{"formula": "Ge2SiN4", "sg": "I-42d", "xc": "PBEsol", "computed maximum gap around the Fermi energy [eV]": 2.584, "computed occupied-unoccupied gap [eV]": 2.584}
{"formula": "Ba3SrH6N2Se12", "sg": "P-6", "xc": "PET-MAD-S 1.6+D3(BJ) (machine-learned potential)", "max. Γ phonon freq. (computed cell) [1/cm]": 2379}
{"formula": "MnP-type WP", "sg": "Pnma", "case": "(100) surface, 8.5 Å film", "xc": "LDA", "density of states N(E) averaged over approximately EF ± 0.2 eV [states/eV per atom]": 0.540}
{"formula": "In2ScGaAl4O12", "sg": "P1", "xc": "SevenNet-0 (machine-learned potential)", "formation energy from the elements [eV/atom]": -2.58}
{"formula": "BaIn4", "sg": "I4/mmm", "case": "neutral In interstitial, 25-atom cell, Ba-rich", "xc": "PBEsol", "ΔEf [eV]": 2.79}
{"formula": "Li4RhH4", "sg": "I4/m", "case": "neutral Rh vacancy (VRh), 36-atom supercell, elemental reference states", "xc": "r2SCAN", "remark": "doubtful: it includes the strain energy of another functional's geometry", "ΔEf [eV]": 1.52}
{"formula": "face-centered cubic hafnium(110)", "case": "9.4 Å thin film", "xc": "optB86b-vdW", "work function φ [eV]": 3.48, "expt.": "Hf (hcp, P63/mmc): work function 3.9 eV (photoemission)"}
{"formula": "Cr2O2BrCl", "case": "freestanding sheet", "xc": "PBE+U", "electron affinity χ [eV]": 4.84}